Simulation summary

Within B2GP-PLYP-D3(BJ)//ωB97X-D3(BJ), the gas-phase dissociative electron attachment e⁻ + CaBr → Ca + Br⁻ (remark: not checked against measurements) is found to have a thermochemical threshold energy at 0 K of 0.32 eV.

the OH⁻ + RhO(OH) fragmentation channel in DEA to gaseous RhO(OH)2 was studied in r²SCAN-D4//ωB97X-D3(BJ) (remark: not checked against measurements), where its thermochemical threshold energy at 0 K equals 1.73 eV.

the gas-phase EI fragmentation pathway GeH2Br2 + e⁻ → GeH2Br + Br⁺ + 2e⁻ was studied in ωB97M-V//ωB97X-D3(BJ) (remark: not checked against measurements), where its thermochemical threshold energy at 0 K equals 15.05 eV.

Within B2GP-PLYP-D3(BJ)//ωB97X-D3(BJ), the gas-phase dissociative ionization e⁻ + SiEt2Cl → SiEt2⁺ + Cl + 2 e⁻ (remark: not checked against measurements) is found to have a thermochemical threshold energy at 0 K of 11.30 eV.

the gas-phase ion-pair formation e⁻ + GaCl(NMe3) → Ga(NMe3)⁺ + Cl⁻ + e⁻ was studied in CCSD(T)//ωB97X-D3(BJ) (remark: not checked against measurements), where its thermochemical threshold energy at 0 K equals 5.98 eV.

the gas-phase dissociative electron attachment e⁻ + SiMe2Et → SiMeEt⁻ + CH3 was studied in B2GP-PLYP-D3(BJ)//ωB97X-D3(BJ) (remark: not checked against measurements), where its thermochemical threshold energy at 0 K equals 2.21 eV.

Within r²SCAN-D4//ωB97X-D3(BJ), the gas-phase dissociative electron attachment e⁻ + SiMe2(CF3) → SiMe2⁻ + CF3 (remark: not checked against measurements) is found to have a thermochemical threshold energy at 0 K of 2.16 eV.

Within B2GP-PLYP-D3(BJ)//ωB97X-D3(BJ), dissociative electron attachment to gas-phase AsOF yielding AsF⁻ + O (remark: not checked against measurements) is found to have a thermochemical threshold energy at 0 K of 4.57 eV.

the gas-phase dissociative ionization e⁻ + Ru(allyl)2(CO)2 → Ru(allyl)2(CO) + CO⁺ + 2 e⁻ was studied in B2GP-PLYP-D3(BJ)//ωB97X-D3(BJ) (remark: not checked against measurements), where its thermochemical threshold energy at 0 K equals 15.76 eV.

S⁻ formation from gas-phase NS by electron attachment with loss of atomic N was studied in PBE0-D3(BJ)//ωB97X-D3(BJ) (remark: not checked against measurements), where its thermochemical threshold energy at 0 K equals 2.74 eV.

the reaction MoO2Cl(OH)(g) + e⁻ → MoO2Cl⁺(g) + OH(g) + 2e⁻ was studied in PBE0-D3(BJ)//ωB97X-D3(BJ) (remark: not checked against measurements), where its thermochemical threshold energy at 0 K equals 13.86 eV.

the gas-phase ion-pair formation e⁻ + GeH2Et → GeHEt⁺ + H⁻ + e⁻ was studied in r²SCAN-D4//ωB97X-D3(BJ) (remark: not checked against measurements), where its thermochemical threshold energy at 0 K equals 9.90 eV.

ZrCl⁺ formation from gas-phase ZrFCl (e⁻ + ZrFCl → ZrCl⁺ + F + 2e⁻) was studied in B2GP-PLYP-D3(BJ)//ωB97X-D3(BJ) (remark: not checked against measurements), where its thermochemical threshold energy at 0 K equals 13.35 eV.

the gas-phase dissociative electron attachment e⁻ + Cu(nacnac)(CO) → Cu(CO)⁻ (as loosely held pieces) + nacnac (nacnac: N,N'-dimethyl-2,4-pentanediiminato) was studied in B2GP-PLYP-D3(BJ)//ωB97X-D3(BJ) (remark: not checked against measurements; a ground state's spin is unsure; spin-contaminated), where its thermochemical threshold energy at 0 K equals 4.28 eV.

Within PBE0-D3(BJ)//ωB97X-D3(BJ), the NH2⁻ + InCl fragmentation channel in DEA to gaseous InCl(NH2) (remark: not checked against measurements) is found to have a thermochemical threshold energy at 0 K of 0.39 eV.

the gas-phase dissociative ionization e⁻ + Ta(NtBu)(NEtMe)3 → Ta(NEtMe)3 + NtBu⁺ (rearranged) + 2 e⁻ was studied in PBE0-D3(BJ)//ωB97X-D3(BJ) (remark: not checked against measurements), where its thermochemical threshold energy at 0 K equals 12.12 eV.

Within PBE0-D3(BJ)//ωB97X-D3(BJ), the gas-phase dissociative electron attachment e⁻ + SiHEt3 → SiEt3⁻ + H (remark: not checked against measurements) is found to have a thermochemical threshold energy at 0 K of 2.93 eV.

the gas-phase dissociative ionization e⁻ + WOS2 → WS2 + O⁺ + 2 e⁻ was studied in B2GP-PLYP-D3(BJ)//ωB97X-D3(BJ) (remark: not checked against measurements; a ground state's spin is unsure), where its thermochemical threshold energy at 0 K equals 20.44 eV.

the gas-phase ion-pair formation e⁻ + AlMe3(CO) → AlMe3⁻ + CO⁺ + e⁻ was studied in B2GP-PLYP-D3(BJ)//ωB97X-D3(BJ) (remark: not checked against measurements), where its thermochemical threshold energy at 0 K equals 14.43 eV.

Within ωB97M-V//ωB97X-D3(BJ), the gas-phase dissociative ionization e⁻ + W(SiMe3)F5 → WF5⁺ + SiMe3 + 2 e⁻ (remark: not checked against measurements) is found to have a thermochemical threshold energy at 0 K of 11.15 eV.

Within PBE0-D3(BJ)//ωB97X-D3(BJ), the gas-phase dissociative ionization e⁻ + P(tBu)Cl2 → PCl2 + tBu⁺ + 2 e⁻ (remark: not checked against measurements) is found to have a thermochemical threshold energy at 0 K of 9.32 eV.

Within r²SCAN-D4//ωB97X-D3(BJ), dissociative electron attachment to gas-phase TaO2Br yielding TaOBr⁻ + O (remark: not checked against measurements) is found to have a thermochemical threshold energy at 0 K of 5.28 eV.

Within CCSD(T)//ωB97X-D3(BJ), the gas-phase dissociative electron attachment e⁻ + AlMe2(SH) → AlMe(SH)⁻ + CH3 (remark: not checked against measurements) is found to have a thermochemical threshold energy at 0 K of 2.03 eV.

the reaction Ga(NH2)3(g) + e⁻ → Ga(NH2)2⁺(g) + NH2(g) + 2e⁻ was studied in CCSD(T)//ωB97X-D3(BJ) (remark: not checked against measurements), where its thermochemical threshold energy at 0 K equals 10.53 eV.

Within ωB97M-V//ωB97X-D3(BJ), the gas-phase dissociative electron attachment e⁻ + nBuOH → nBu + OH⁻ (parent molecule: 1-butanol) (remark: not checked against measurements) is found to have a thermochemical threshold energy at 0 K of 2.27 eV.

dissociative electron attachment to gas-phase VO2Cl yielding VOCl⁻ + O was studied in B2GP-PLYP-D3(BJ)//ωB97X-D3(BJ) (remark: not checked against measurements), where its thermochemical threshold energy at 0 K equals 4.49 eV.

the gas-phase dissociative electron attachment e⁻ + InHMe2 → InMe2⁻ + H was studied in ωB97M-V//ωB97X-D3(BJ) (remark: not checked against measurements), where its thermochemical threshold energy at 0 K equals 1.82 eV.

the gas-phase dissociative electron attachment e⁻ + Ge(allyl)Cl3 → Ge(allyl)Cl2⁻ + Cl was studied in ωB97M-V//ωB97X-D3(BJ) (remark: not checked against measurements), where its thermochemical threshold energy at 0 K equals 0.88 eV.

the gas-phase dissociative electron attachment e⁻ + C7F8 → C6F5⁻ + CF3 (parent molecule: octafluorotoluene) was studied in r²SCAN-D4//ωB97X-D3(BJ) (remark: not checked against measurements), where its thermochemical threshold energy at 0 K equals 1.30 eV.

Within CCSD(T)//ωB97X-D3(BJ), the gas-phase dissociative ionization e⁻ + EtCpH → EtCp⁺ + H + 2 e⁻ (parent molecule: 1-ethylcyclopentadiene) (remark: a ground state's spin is unsure) is found to have a thermochemical threshold energy at 0 K of 11.47 eV.

dissociative electron attachment to gas-phase FeI2(CO)2 yielding FeI(CO)2⁻ + I was studied in r²SCAN-D4//ωB97X-D3(BJ) (remark: not checked against measurements; a ground state's spin is unsure), where its thermochemical threshold energy at 0 K equals -0.72 eV.

Within B2GP-PLYP-D3(BJ)//ωB97X-D3(BJ), the gas-phase dissociative ionization e⁻ + ZnMe(NSi2H6) → ZnMe + NSi2H6⁺ (rearranged) + 2 e⁻ (remark: not checked against measurements) is found to have a thermochemical threshold energy at 0 K of 9.85 eV.